Relaxed structures from a DFT study of a neutral Sb atom on Si's site in clean Si(001)-2×1, with its top layer of P

They can include metastable forms, forms that only their symmetry keeps from distorting, and reference structures, such as a clean host or a free molecule. Many lattices were held, and may come from another functional. Learned potentials proposed many of the starting structures, and made any amorphous part.

A slab (32 H, 16 P, 1 Sb and 207 Si atoms, net moment 1 μB), relaxed in r2SCAN+rVV10 with the first 64 atoms held:
256
Lattice="15.3748 0 0 0 15.3748 0 0 0 32.5" pbc="T T F"
H 1.133 1.922 6
H 2.711 1.922 6
H 4.977 1.922 6
H 6.554 1.922 6
H 8.82 1.922 6
H 10.398 1.922 6
H 12.664 1.922 6
H 14.242 1.922 6
H 1.133 5.766 6
H 2.711 5.766 6
H 4.977 5.766 6
H 6.554 5.766 6
H 8.82 5.766 6
H 10.398 5.766 6
H 12.664 5.766 6
H 14.242 5.766 6
H 1.133 9.609 6
H 2.711 9.609 6
H 4.977 9.609 6
H 6.554 9.609 6
H 8.82 9.609 6
H 10.398 9.609 6
H 12.664 9.609 6
H 14.242 9.609 6
H 1.133 13.453 6
H 2.711 13.453 6
H 4.977 13.453 6
H 6.554 13.453 6
H 8.82 13.453 6
H 10.398 13.453 6
H 12.664 13.453 6
H 14.242 13.453 6
Si 0 1.922 6.968
Si 3.844 1.922 6.968
Si 7.687 1.922 6.968
Si 11.531 1.922 6.968
Si 0 5.766 6.968
Si 3.844 5.766 6.968
Si 7.687 5.766 6.968
Si 11.531 5.766 6.968
Si 0 9.609 6.968
Si 3.844 9.609 6.968
Si 7.687 9.609 6.968
Si 11.531 9.609 6.968
Si 0 13.453 6.968
Si 3.844 13.453 6.968
Si 7.687 13.453 6.968
Si 11.531 13.453 6.968
Si 0 0 8.327
Si 3.844 0 8.327
Si 7.687 0 8.327
Si 11.531 0 8.327
Si 0 3.844 8.327
Si 3.844 3.844 8.327
Si 7.687 3.844 8.327
Si 11.531 3.844 8.327
Si 0 7.687 8.327
Si 3.844 7.687 8.327
Si 7.687 7.687 8.327
Si 11.531 7.687 8.327
Si 0 11.531 8.327
Si 3.844 11.531 8.327
Si 7.687 11.531 8.327
Si 11.531 11.531 8.327
Si 1.922 0.001 9.674
Si 5.766 0 9.688
Si 9.609 0 9.677
Si 13.452 0 9.688
Si 1.922 3.844 9.677
Si 5.766 3.844 9.688
Si 9.609 3.843 9.677
Si 13.453 3.843 9.688
Si 1.922 7.688 9.676
Si 5.765 7.688 9.688
Si 9.609 7.687 9.677
Si 13.453 7.687 9.688
Si 1.922 11.532 9.677
Si 5.766 11.531 9.688
Si 9.609 11.531 9.677
Si 13.453 11.531 9.688
Si 1.922 1.92 11.025
Si 5.766 1.922 11.049
Si 9.609 1.921 11.028
Si 13.452 1.921 11.049
Si 1.921 5.766 11.027
Si 5.764 5.766 11.049
Si 9.609 5.765 11.028
Si 13.453 5.765 11.049
Si 1.921 9.61 11.027
Si 5.764 9.609 11.049
Si 9.608 9.609 11.028
Si 13.452 9.609 11.049
Si 1.922 13.455 11.025
Si 5.766 13.453 11.049
Si 9.609 13.453 11.028
Si 13.452 13.453 11.049
Si 0.014 1.919 12.392
Si 3.83 1.919 12.392
Si 7.7 1.921 12.396
Si 11.517 1.921 12.396
Si 0.012 5.765 12.394
Si 3.83 5.765 12.394
Si 7.699 5.765 12.395
Si 11.518 5.764 12.395
Si 0.012 9.61 12.394
Si 3.83 9.609 12.394
Si 7.699 9.61 12.395
Si 11.518 9.609 12.395
Si 0.013 13.456 12.392
Si 3.829 13.455 12.392
Si 7.7 13.453 12.396
Si 11.517 13.453 12.396
Si 0.023 3.84 13.746
Si 3.817 3.84 13.747
Si 0.023 11.534 13.746
Si 3.817 11.534 13.746
Si 0.018 0 13.753
Si 3.823 0 13.753
Si 7.705 0 13.755
Si 11.511 0 13.754
Si 7.705 3.844 13.753
Si 11.509 3.843 13.753
Si 0.019 7.687 13.751
Si 3.82 7.687 13.751
Si 7.703 7.688 13.751
Si 11.512 7.687 13.751
Si 7.705 11.531 13.753
Si 11.51 11.531 13.753
Si 5.763 0 15.071
Si 13.452 -0.001 15.07
Si 1.919 3.841 15.149
Si 5.757 3.834 15.06
Si 13.457 3.834 15.059
Si 5.761 7.687 15.067
Si 9.607 7.687 15.145
Si 13.453 7.687 15.067
Si 1.92 11.533 15.149
Si 5.757 11.541 15.06
Si 13.457 11.54 15.059
Si 1.92 -0.001 15.15
Si 9.608 0 15.151
Si 9.607 3.843 15.153
Si 1.919 7.687 15.151
Si 9.607 11.531 15.152
Si 5.758 1.921 16.412
Si 13.452 1.92 16.412
Si 5.744 5.756 16.394
Si 13.467 5.755 16.394
Si 5.744 9.619 16.394
Si 13.467 9.619 16.394
Si 5.759 13.454 16.412
Si 13.453 13.453 16.412
Si 1.917 1.92 16.524
Si 9.605 1.922 16.525
Si 1.918 5.763 16.522
Si 9.606 5.771 16.524
Si 1.918 9.611 16.523
Si 9.606 9.603 16.523
Si 1.919 13.452 16.524
Si 9.607 13.452 16.525
Si 3.896 1.92 17.825
Si 7.622 1.919 17.821
Si 11.588 1.919 17.821
Si 15.313 1.92 17.825
Si 7.605 5.739 17.8
Si 11.605 5.738 17.799
Si 3.896 5.762 17.824
Si 15.315 5.761 17.826
Si 3.895 9.613 17.825
Si 7.606 9.636 17.799
Si 11.605 9.635 17.799
Si 15.315 9.613 17.825
Si 3.897 13.454 17.825
Si 7.623 13.455 17.822
Si 11.589 13.455 17.821
Si 15.314 13.454 17.826
Si 7.413 7.687 19.093
Si 11.794 7.687 19.092
Si 3.92 0 19.185
Si 7.595 0 19.185
Si 11.613 0 19.184
Si 15.287 0 19.185
Si 3.917 3.842 19.183
Si 7.583 3.837 19.187
Si 11.622 3.838 19.187
Si 15.288 3.841 19.185
Si 3.905 7.688 19.179
Si 15.302 7.687 19.179
Si 3.918 11.533 19.184
Si 7.583 11.536 19.187
Si 11.623 11.537 19.187
Si 15.289 11.533 19.185
Si 9.602 3.792 20.345
Si 9.603 11.583 20.345
Si 1.916 0 20.371
Si 9.604 0 20.362
Si 1.916 3.841 20.371
Si 1.916 7.687 20.375
Sb 9.604 7.687 20.373
Si 1.916 11.533 20.371
Si 5.757 0 20.7
Si 13.448 0 20.7
Si 5.75 3.837 20.703
Si 13.453 3.836 20.705
Si 5.707 7.687 20.727
Si 13.498 7.688 20.727
Si 5.75 11.538 20.704
Si 13.454 11.539 20.705
Si 1.913 5.763 21.649
Si 1.913 9.611 21.649
Si 1.914 1.92 21.652
Si 9.601 1.901 21.658
Si 1.914 13.454 21.652
Si 9.601 13.474 21.658
Si 9.6 5.596 21.763
Si 9.601 9.779 21.762
Si 5.753 1.918 22.123
Si 13.444 1.917 22.124
Si 5.742 5.753 22.126
Si 13.455 5.753 22.127
Si 5.743 9.622 22.127
Si 13.456 9.622 22.127
Si 5.753 13.458 22.123
Si 13.445 13.458 22.123
Si 0.217 1.919 23.221
Si 3.605 1.919 23.225
Si 7.9 1.915 23.224
Si 11.297 1.916 23.229
Si 0.225 5.762 23.226
Si 3.598 5.761 23.228
Si 0.225 9.613 23.226
Si 3.598 9.613 23.229
Si 0.218 13.456 23.221
Si 3.606 13.455 23.224
Si 7.901 13.461 23.225
Si 11.298 13.46 23.228
Si 7.871 5.749 23.267
Si 11.326 5.748 23.269
Si 7.872 9.628 23.266
Si 11.326 9.628 23.269
P 0.762 0 24.491
P 3.057 -0.001 24.493
P 8.447 0.001 24.492
P 10.744 0.001 24.495
P 0.764 3.841 24.492
P 3.057 3.84 24.495
P 8.445 3.82 24.514
P 10.749 3.82 24.518
P 0.762 7.688 24.492
P 3.056 7.687 24.494
P 8.45 7.689 24.487
P 10.743 7.688 24.489
P 0.764 11.535 24.492
P 3.058 11.533 24.495
P 8.446 11.556 24.514
P 10.75 11.554 24.518

A slab (32 H, 16 P, 1 Sb and 207 Si atoms, net moment 1 μB), relaxed in r2SCAN+rVV10 with the first 64 atoms held:
256
Lattice="15.3748 0 0 0 15.3748 0 0 0 32.5" pbc="T T F"
H 1.133 1.922 6
H 2.711 1.922 6
H 4.977 1.922 6
H 6.554 1.922 6
H 8.82 1.922 6
H 10.398 1.922 6
H 12.664 1.922 6
H 14.242 1.922 6
H 1.133 5.766 6
H 2.711 5.766 6
H 4.977 5.766 6
H 6.554 5.766 6
H 8.82 5.766 6
H 10.398 5.766 6
H 12.664 5.766 6
H 14.242 5.766 6
H 1.133 9.609 6
H 2.711 9.609 6
H 4.977 9.609 6
H 6.554 9.609 6
H 8.82 9.609 6
H 10.398 9.609 6
H 12.664 9.609 6
H 14.242 9.609 6
H 1.133 13.453 6
H 2.711 13.453 6
H 4.977 13.453 6
H 6.554 13.453 6
H 8.82 13.453 6
H 10.398 13.453 6
H 12.664 13.453 6
H 14.242 13.453 6
Si 0 1.922 6.968
Si 3.844 1.922 6.968
Si 7.687 1.922 6.968
Si 11.531 1.922 6.968
Si 0 5.766 6.968
Si 3.844 5.766 6.968
Si 7.687 5.766 6.968
Si 11.531 5.766 6.968
Si 0 9.609 6.968
Si 3.844 9.609 6.968
Si 7.687 9.609 6.968
Si 11.531 9.609 6.968
Si 0 13.453 6.968
Si 3.844 13.453 6.968
Si 7.687 13.453 6.968
Si 11.531 13.453 6.968
Si 0 0 8.327
Si 3.844 0 8.327
Si 7.687 0 8.327
Si 11.531 0 8.327
Si 0 3.844 8.327
Si 3.844 3.844 8.327
Si 7.687 3.844 8.327
Si 11.531 3.844 8.327
Si 0 7.687 8.327
Si 3.844 7.687 8.327
Si 7.687 7.687 8.327
Si 11.531 7.687 8.327
Si 0 11.531 8.327
Si 3.844 11.531 8.327
Si 7.687 11.531 8.327
Si 11.531 11.531 8.327
Si 5.766 -0.001 9.688
Si 1.922 3.843 9.677
Si 5.766 3.843 9.688
Si 9.609 3.842 9.677
Si 13.453 3.843 9.688
Si 1.922 7.689 9.677
Si 5.765 7.689 9.688
Si 9.609 7.689 9.677
Si 13.453 7.688 9.688
Si 1.921 11.535 9.676
Si 5.766 11.532 9.688
Si 9.609 11.533 9.678
Si 13.454 11.534 9.686
Si 1.921 15.372 9.676
Si 9.609 15.373 9.678
Si 13.454 15.372 9.686
Si 1.918 1.919 11.025
Si 5.766 1.92 11.049
Si 9.61 1.92 11.029
Si 13.459 1.918 11.044
Si 1.92 5.766 11.028
Si 5.763 5.766 11.047
Si 9.611 5.765 11.027
Si 13.456 5.766 11.048
Si 1.917 9.614 11.025
Si 5.764 9.611 11.049
Si 9.61 9.611 11.029
Si 13.458 9.613 11.044
Si 1.922 13.453 11.032
Si 9.61 13.452 11.033
Si 5.765 13.454 11.051
Si 13.454 13.453 11.051
Si 0.012 1.92 12.397
Si 3.827 1.91 12.387
Si 7.7 1.918 12.396
Si 11.527 1.911 12.387
Si 0.012 5.766 12.399
Si 3.83 5.766 12.394
Si 7.699 5.766 12.391
Si 11.521 5.765 12.392
Si 0.012 9.612 12.397
Si 3.825 9.621 12.388
Si 7.699 9.614 12.396
Si 11.526 9.619 12.387
Si 0.012 13.453 12.399
Si 3.832 13.453 12.4
Si 7.698 13.453 12.399
Si 11.52 13.452 12.399
Si 3.807 3.832 13.737
Si 7.707 3.845 13.748
Si 11.531 3.833 13.736
Si 3.807 7.698 13.738
Si 7.705 7.687 13.749
Si 11.531 7.696 13.737
Si 0.018 0 13.758
Si 7.705 0 13.76
Si 0.019 3.841 13.753
Si 0.018 7.69 13.755
Si 0.018 11.531 13.757
Si 3.822 11.533 13.759
Si 7.705 11.531 13.759
Si 11.516 11.532 13.757
Si 3.823 15.373 13.759
Si 11.517 15.372 13.757
Si 5.751 3.81 15.045
Si 5.749 7.722 15.046
Si 9.627 3.81 15.121
Si 13.456 3.839 15.076
Si 9.626 7.72 15.122
Si 13.456 7.691 15.078
Si 5.764 11.534 15.078
Si 13.454 11.532 15.078
Si 5.764 15.372 15.078
Si 13.454 15.373 15.079
Si 1.919 3.84 15.153
Si 1.918 7.692 15.154
Si 1.92 11.533 15.155
Si 9.61 11.534 15.151
Si 1.92 15.373 15.155
Si 9.611 15.371 15.151
Si 5.592 5.766 16.307
Si 5.756 1.915 16.427
Si 13.456 1.919 16.421
Si 9.779 5.764 16.415
Si 13.473 5.765 16.414
Si 5.755 9.616 16.427
Si 13.456 9.611 16.421
Si 5.764 13.453 16.425
Si 13.455 13.453 16.422
Si 1.916 1.921 16.528
Si 9.617 1.915 16.531
Si 1.902 5.765 16.524
Si 1.916 9.612 16.529
Si 9.616 9.617 16.531
Si 1.921 13.453 16.53
Si 9.613 13.452 16.529
Si 3.892 1.917 17.836
Si 7.631 1.877 17.822
Si 11.594 1.917 17.834
Si 15.317 1.92 17.835
Sb 7.626 5.765 17.839
Si 11.637 5.765 17.849
Si 15.317 5.765 17.84
Si 3.891 9.616 17.837
Si 11.593 9.616 17.834
Si 15.316 9.61 17.835
Si 7.63 9.653 17.822
Si 3.899 13.454 17.833
Si 7.632 13.452 17.831
Si 11.591 13.453 17.831
Si 15.318 13.453 17.835
Si 3.855 5.767 17.85
Si 15.291 -0.001 19.194
Si 3.919 3.836 19.197
Si 11.622 3.835 19.194
Si 15.293 3.841 19.195
Si 3.919 7.697 19.196
Si 11.622 7.697 19.192
Si 15.291 7.69 19.194
Si 3.921 11.537 19.198
Si 7.604 11.549 19.204
Si 11.614 11.535 19.195
Si 15.292 11.531 19.194
Si 3.923 15.372 19.196
Si 7.604 15.355 19.204
Si 11.615 15.371 19.193
Si 7.607 3.675 19.322
Si 7.605 7.854 19.322
Si 1.919 -0.001 20.384
Si 1.918 3.843 20.388
Si 9.644 3.829 20.421
Si 1.916 7.689 20.388
Si 9.643 7.701 20.42
Si 1.918 11.533 20.384
Si 9.613 11.534 20.384
Si 9.613 15.37 20.384
Si 13.452 -0.001 20.708
Si 13.456 3.841 20.714
Si 13.455 7.69 20.713
Si 5.758 11.535 20.714
Si 13.451 11.532 20.709
Si 5.759 15.372 20.713
Si 5.726 3.828 20.752
Si 5.726 7.704 20.752
Si 1.922 1.919 21.666
Si 9.624 1.901 21.688
Si 1.918 5.767 21.666
Si 9.599 5.765 21.677
Si 1.92 9.612 21.666
Si 9.624 9.628 21.687
Si 1.916 13.454 21.666
Si 9.609 13.453 21.67
Si 13.451 1.918 22.131
Si 5.758 5.766 22.149
Si 13.448 5.765 22.127
Si 13.451 9.612 22.131
Si 5.758 13.453 22.135
Si 13.446 13.453 22.127
Si 5.751 1.903 22.156
Si 5.75 9.629 22.155
Si 0.221 1.92 23.23
Si 7.911 1.916 23.239
Si 0.218 5.767 23.232
Si 3.607 5.765 23.242
Si 7.906 5.766 23.248
Si 11.303 5.764 23.238
Si 0.221 9.611 23.231
Si 3.603 9.619 23.25
Si 7.91 9.613 23.238
Si 0.215 13.454 23.232
Si 3.61 13.453 23.238
Si 7.908 13.454 23.235
Si 11.305 13.451 23.24
Si 3.604 1.912 23.251
Si 11.315 1.911 23.256
Si 11.315 9.619 23.256
P 0.758 -0.002 24.502
P 0.764 3.844 24.5
P 3.058 3.84 24.51
P 8.459 3.841 24.507
P 10.754 3.841 24.509
P 0.762 7.689 24.501
P 3.058 7.691 24.51
P 8.457 7.69 24.508
P 10.753 7.688 24.508
P 0.759 11.534 24.502
P 3.054 11.535 24.512
P 8.458 11.536 24.507
P 10.754 11.537 24.519
P 3.054 15.37 24.514
P 8.455 15.37 24.509
P 10.753 15.366 24.52

A slab (32 H, 16 P, 1 Sb and 207 Si atoms, net moment 1 μB), relaxed in r2SCAN+rVV10 with the first 64 atoms held:
256
Lattice="15.3748 0 0 0 15.3748 0 0 0 32.5" pbc="T T F"
H 1.133 1.922 6
H 2.711 1.922 6
H 4.977 1.922 6
H 6.554 1.922 6
H 8.82 1.922 6
H 10.398 1.922 6
H 12.664 1.922 6
H 14.242 1.922 6
H 1.133 5.766 6
H 2.711 5.766 6
H 4.977 5.766 6
H 6.554 5.766 6
H 8.82 5.766 6
H 10.398 5.766 6
H 12.664 5.766 6
H 14.242 5.766 6
H 1.133 9.609 6
H 2.711 9.609 6
H 4.977 9.609 6
H 6.554 9.609 6
H 8.82 9.609 6
H 10.398 9.609 6
H 12.664 9.609 6
H 14.242 9.609 6
H 1.133 13.453 6
H 2.711 13.453 6
H 4.977 13.453 6
H 6.554 13.453 6
H 8.82 13.453 6
H 10.398 13.453 6
H 12.664 13.453 6
H 14.242 13.453 6
Si 0 1.922 6.968
Si 3.844 1.922 6.968
Si 7.687 1.922 6.968
Si 11.531 1.922 6.968
Si 0 5.766 6.968
Si 3.844 5.766 6.968
Si 7.687 5.766 6.968
Si 11.531 5.766 6.968
Si 0 9.609 6.968
Si 3.844 9.609 6.968
Si 7.687 9.609 6.968
Si 11.531 9.609 6.968
Si 0 13.453 6.968
Si 3.844 13.453 6.968
Si 7.687 13.453 6.968
Si 11.531 13.453 6.968
Si 0 0 8.327
Si 3.844 0 8.327
Si 7.687 0 8.327
Si 11.531 0 8.327
Si 0 3.844 8.327
Si 3.844 3.844 8.327
Si 7.687 3.844 8.327
Si 11.531 3.844 8.327
Si 0 7.687 8.327
Si 3.844 7.687 8.327
Si 7.687 7.687 8.327
Si 11.531 7.687 8.327
Si 0 11.531 8.327
Si 3.844 11.531 8.327
Si 7.687 11.531 8.327
Si 11.531 11.531 8.327
Si 1.922 0 9.679
Si 5.765 0 9.688
Si 9.61 -0.001 9.679
Si 13.453 0 9.689
Si 1.922 3.843 9.681
Si 5.761 3.829 9.68
Si 9.614 3.827 9.671
Si 13.453 3.842 9.69
Si 1.922 7.688 9.683
Si 5.767 7.688 9.686
Si 9.607 7.686 9.677
Si 13.452 7.687 9.692
Si 1.921 11.534 9.681
Si 5.761 11.547 9.679
Si 9.614 11.546 9.671
Si 13.453 11.532 9.69
Si 1.921 1.921 11.036
Si 9.613 1.916 11.04
Si 1.918 5.765 11.036
Si 5.734 5.753 11.029
Si 9.643 5.751 11.011
Si 1.916 9.612 11.035
Si 5.731 9.623 11.028
Si 9.64 9.622 11.012
Si 1.92 13.455 11.036
Si 9.613 13.457 11.041
Si 5.764 1.918 11.057
Si 13.455 1.92 11.053
Si 13.456 5.764 11.053
Si 13.455 9.609 11.054
Si 5.762 13.458 11.057
Si 13.454 13.453 11.054
Si 7.699 5.601 12.297
Si 7.693 9.775 12.296
Si 0.01 1.922 12.406
Si 3.831 1.917 12.405
Si 7.698 1.903 12.403
Si 11.525 1.916 12.406
Si 0.011 5.764 12.409
Si 3.823 5.756 12.41
Si 11.528 5.754 12.411
Si 0.008 9.611 12.409
Si 3.823 9.618 12.41
Si 11.528 9.615 12.412
Si 0.011 13.454 12.406
Si 3.829 13.456 12.405
Si 7.698 13.473 12.403
Si 11.523 13.455 12.406
Si 0.016 0 13.766
Si 3.823 -0.001 13.769
Si 7.703 0 13.777
Si 0.017 3.842 13.766
Si 3.819 3.835 13.768
Si 7.705 3.798 13.786
Si 11.521 3.834 13.77
Si 0.016 7.688 13.764
Si 3.779 7.687 13.754
Sb 7.708 7.688 13.78
Si 11.558 7.684 13.759
Si 0.015 11.533 13.766
Si 3.817 11.538 13.769
Si 11.519 11.536 13.769
Si 7.702 11.578 13.787
Si 11.516 15.373 13.77
Si 5.76 0 15.094
Si 13.453 -0.001 15.093
Si 5.755 3.835 15.093
Si 13.458 3.839 15.096
Si 13.471 7.686 15.104
Si 5.753 11.539 15.095
Si 13.456 11.532 15.096
Si 1.919 0 15.164
Si 1.917 3.842 15.167
Si 9.619 3.835 15.167
Si 1.902 7.686 15.174
Si 5.594 7.689 15.218
Si 1.915 11.534 15.167
Si 9.617 11.537 15.166
Si 9.612 15.372 15.166
Si 9.783 7.683 15.297
Si 5.761 1.918 16.443
Si 13.452 1.918 16.44
Si 13.455 5.759 16.442
Si 13.453 9.612 16.441
Si 5.759 13.457 16.445
Si 13.451 13.453 16.44
Si 1.917 1.92 16.541
Si 9.61 1.916 16.546
Si 5.748 5.73 16.475
Si 1.917 5.761 16.543
Si 1.915 9.614 16.543
Si 5.746 9.646 16.476
Si 1.916 13.455 16.541
Si 9.607 13.454 16.545
Si 9.626 5.726 16.582
Si 9.624 9.643 16.581
Si 7.63 1.919 17.849
Si 7.629 13.45 17.85
Si 3.892 1.922 17.851
Si 11.587 1.918 17.852
Si 15.317 1.919 17.851
Si 3.877 5.755 17.872
Si 7.632 5.762 17.862
Si 11.604 5.753 17.874
Si 15.319 5.76 17.855
Si 3.876 9.623 17.873
Si 7.63 9.607 17.862
Si 11.602 9.62 17.872
Si 15.317 9.611 17.854
Si 3.889 13.456 17.852
Si 11.585 13.454 17.851
Si 15.317 13.451 17.851
Si 3.915 0.002 19.211
Si 11.606 -0.001 19.211
Si 3.91 3.833 19.225
Si 7.606 3.835 19.215
Si 11.614 3.83 19.225
Si 15.291 3.838 19.213
Si 3.914 7.689 19.215
Si 7.604 7.684 19.219
Si 11.608 7.687 19.216
Si 15.291 7.685 19.21
Si 3.908 11.545 19.225
Si 7.604 11.533 19.215
Si 11.612 11.542 19.225
Si 15.29 11.532 19.213
Si 7.604 15.372 19.21
Si 15.291 15.372 19.211
Si 1.915 0 20.409
Si 1.911 3.839 20.418
Si 9.607 3.839 20.41
Si 1.914 7.687 20.412
Si 9.607 7.686 20.411
Si 1.909 11.536 20.418
Si 9.605 11.531 20.411
Si 9.605 15.373 20.406
Si 5.759 0 20.724
Si 13.447 -0.001 20.728
Si 5.76 3.841 20.729
Si 13.454 3.837 20.736
Si 5.757 7.688 20.729
Si 13.449 7.687 20.73
Si 5.759 11.532 20.729
Si 13.453 11.535 20.736
Si 1.911 1.917 21.699
Si 9.602 1.917 21.693
Si 1.912 5.764 21.695
Si 9.603 5.762 21.692
Si 1.912 9.61 21.695
Si 9.602 9.609 21.693
Si 1.91 13.457 21.698
Si 9.601 13.453 21.692
Si 5.757 1.92 22.146
Si 5.756 5.764 22.147
Si 13.445 5.763 22.149
Si 5.756 9.61 22.147
Si 13.444 9.609 22.149
Si 5.756 13.455 22.146
Si 13.447 1.917 22.153
Si 13.447 13.455 22.152
Si 0.212 1.917 23.267
Si 3.614 1.919 23.261
Si 7.899 1.919 23.257
Si 11.301 1.918 23.261
Si 0.212 5.766 23.261
Si 3.613 5.763 23.26
Si 7.9 5.764 23.256
Si 11.302 5.762 23.26
Si 0.211 9.609 23.261
Si 3.614 9.609 23.26
Si 7.899 9.609 23.257
Si 11.301 9.608 23.26
Si 0.212 13.458 23.267
Si 3.614 13.453 23.261
Si 7.899 13.454 23.257
Si 11.301 13.452 23.26
P 0.766 0 24.542
P 8.449 -0.001 24.531
P 0.764 3.844 24.535
P 3.061 3.842 24.532
P 8.449 3.842 24.529
P 10.746 3.841 24.531
P 0.764 7.687 24.532
P 3.061 7.686 24.533
P 8.45 7.686 24.528
P 10.747 7.685 24.532
P 0.764 11.531 24.534
P 3.061 11.53 24.532
P 8.449 11.531 24.53
P 10.746 11.53 24.532
P 3.063 15.373 24.537
P 10.746 15.372 24.534
